Calculations on PtPdGeSi [P2_1/m] with r2SCAN meta-GGA yield a D(E) averaged from about 0.2 eV below to about 0.2 eV above EF of 0.259 states/eV per atom.

Calculations on the Zr2NiZnAl2 (010) surface [C2/m] (film thickness 7.6 Å) with vdW-DF-C09 yield a D(E) averaged from about 0.2 eV below to about 0.2 eV above EF of 0.913 states/eV per atom.